First-principles data

Within AMSET (on r²SCAN's bands), CuYSrS3 (Pnma, orthorhombic) is found to have a mobility of electrons in the photodiode of 25.4 cm²/(V s) and a mobility of holes in the photodiode of 10.5 cm²/(V s).
CdLi2SiTe4 (I-42m, tetragonal) was studied in r2SCAN, where its lattice thermal conductivity along a at 300 K by the Boltzmann equation in r2SCAN equals 4.09 W/(m K), its lattice thermal conductivity along b at 300 K by the Boltzmann equation in r2SCAN equals 4.09 W/(m K), its lattice thermal conductivity along c at 300 K by the Boltzmann equation in r2SCAN equals 2.45 W/(m K), its free path beyond which half of the heat is carried at 300 K by the Boltzmann equation in r2SCAN equals 58.2 nm, its mean lattice thermal conductivity with one isotope of each element at 300 K by the Boltzmann equation in r2SCAN equals 3.62 W/(m K) and its share of the heat-carrying phonons' scattering that is by four-phonon collisions at 300 K by the Boltzmann equation in r2SCAN equals 17.1 %.
calcite-type InBO3 (R-3c) was studied in r2SCAN, where its density equals 5.50 g/cm³, its energy above competing phases equals -90 meV/atom and its cohesive energy equals 5.71 eV/atom.
Within r2SCAN, Zn2Zr4N (Fd-3m, cubic) is found to have a formation energy of -0.79 eV per atom.
Within HSE06, of the electrons alone, at long wavelengths, SnKIO6 (P312, trigonal) is found to have a birefringence of 0.227 and a refractive index of 1.655.
Ti2HfC2 (R-3m, rhombohedral) was studied in r2SCAN, where its volume equals 13.2 Å³ per atom.
Within r²SCAN, with independent particles, SnSc3 (P63/mmc, hexagonal) is found to have a film's extinction coefficient k at 193 nm of 2.37, a film's refractive index n at 193 nm of 1.24 and a thickness for an optical density of 3 at 193 nm of 47 nm.
Mg3TeSe2 (Cmc21, orthorhombic) was studied in an optimally tuned hybrid with spin-orbit coupling, where its calculated band gap equals 4.29 eV.
Within r²SCAN+U, TiLiF5 (C2/c, monoclinic) is found to have a shear modulus of 11.5 GPa and a Young's modulus of 29.4 GPa.
Within Boltzmann equation in r²SCAN, chalcopyrite BeSiP2 is found to have a share of the lattice thermal conductivity that is tunnelling between modes at 300 K by the Boltzmann equation in r2SCAN of 0.40 %, a ratio of the best direction's lattice thermal conductivity to the worst's at 300 K by the Boltzmann equation in r2SCAN of 1.06, a lattice thermal conductivity in its worst direction at 300 K by the Boltzmann equation in r2SCAN of 124.00 W/(m K), a mean width of the phonons, as a share of their frequency, in r2SCAN at 300 K of 0.2 % and a mean lattice thermal conductivity at 300 K by the Boltzmann equation in r2SCAN of 126.34 W/(m K).
Within HSE06+D3, Sb4SiS7 (P-3m1, trigonal) is found to have a calculated least direct gap of 0.49 eV, a density of 4.67 g/cm³ and an energy above competing phases of 232 meV/atom.
a (121)-oriented SnInCuS4 thiospinel surface (Imma, orthorhombic) was studied in r²SCAN+rVV10, where its surface energy equals 0.63 J/m².
a (312)-oriented InKSe2 surface (I-42d, tetragonal) was studied in r²SCAN+rVV10, where its surface energy equals 0.48 J/m².
delafossite RhCuO2 (R-3m, rhombohedral) was studied in r²SCAN+U, where its magnetic moment equals 0.00 μB per atom.
Within BSE on r²SCAN, orthorhombic InS (Pnnm, orthorhombic) is found to have a linear dichroism of the S K edge of 0.17 Mb and a depth of the S K edge's first peak under the conduction band by the Bethe-Salpeter equation of -0.6 eV.
ZnLiCsTe2 (I-4m2, tetragonal) was studied in r²SCAN+rVV10, from the elastic constants, where its longitudinal sound speed of a polycrystal equals 3.05 km/s, its shear sound speed of a polycrystal equals 1.81 km/s and its Debye temperature from the elastic constants equals 189 K.
Within r²SCAN+U, VTiO3 (R3c, rhombohedral) is found to have a free path beyond which half of the heat is carried at 300 K by the Boltzmann equation in r2SCAN+U of 35.7 nm and a share of the heat-carrying phonons' scattering that is by four-phonon collisions at 300 K by the Boltzmann equation in r2SCAN+U of 3.0 %.
Within HSEsol, InScTe3 (Cmc21, orthorhombic) is found to have a formation energy of -0.92 eV per atom.
a (10-13)-oriented InHf2N surface (P63/mmc, hexagonal) was studied in r2SCAN, where its work function equals 3.95 eV.
AlZnSbSe (R3m, rhombohedral) (temperature: 300) was studied in HSE06+D3, where its lattice thermal conductivity in its best direction at 300 K by the Boltzmann equation in HSE06 equals 13.80 W/(m K), its mean lattice thermal conductivity with one isotope of each element at 300 K by the Boltzmann equation in HSE06 equals 13.61 W/(m K), its share of the heat-carrying phonons' scattering that is by four-phonon collisions at 300 K by the Boltzmann equation in HSE06 equals 16.4 %, its free path beyond which half of the heat is carried at 300 K by the Boltzmann equation in HSE06 equals 84.7 nm, its lattice thermal conductivity along a at 300 K by the Boltzmann equation in HSE06 equals 12.84 W/(m K) and its lattice thermal conductivity along b at 300 K by the Boltzmann equation in HSE06 equals 12.84 W/(m K).
Within HSE06, In5CuSe4S4 (P-42m, tetragonal) is found to have a formation energy of -0.64 eV per atom.
Si3As4 (P-43m, cubic) was studied in phonons at Γ and the response to a field (r²SCAN+rVV10), where its static permittivity, as AMSET was given it equals 14.6 and its polar phonon's effective energy equals 42 meV.
ZrAmSr2O6 (P4/mmm, tetragonal) was studied in HSE06, where its calculated least direct gap equals 2.74 eV.
In experiments on As2O3 (P21/c), the band gap is 4.0 eV (monoclinic). Within DD-r²SCANH with spin-orbit coupling, claudetite II (As2O3) is found to have a calculated band gap of 5.54 eV.